A silicon–aluminum defect pair (Si_Zr–Al_Zr) in monoclinic ZrO2 (P21/c, monoclinic) (charge 0, spin 1/2, about C1 symmetry, nucleus: Zr with 7 O at 2.07 to 2.22 Å, 2.22 Å from the atom with the most spin) was studied in PBEsol on HSE06 geometries (remark: a lower, rearranged state exists), where its quadrupolar coupling constant of ⁹¹Zr equals -46.1 MHz and its net unpaired spin inside the atomic Voronoi polyhedron equals -0.009 electrons.
A vacancy–gallium defect pair (V_O–Ga_Hf) in ordered Hf0.5Zr0.5O2 (Pc, monoclinic) (polar orthorhombic phase, Hf and Zr in alternate (001) planes, charge +2, spin 1/2, on the O site with 2 Hf and 1 Zr at a mean 2.11 Å, about C1 symmetry, nucleus: Zr with 7 O at 2.02 to 2.32 Å, 2.32 Å from the atom with the most spin) was studied in r2SCAN on HSE06 geometries, where its quadrupolar coupling constant of ⁹¹Zr equals -36.6 MHz and its net unpaired spin inside the atomic Voronoi polyhedron equals -0.011 electrons.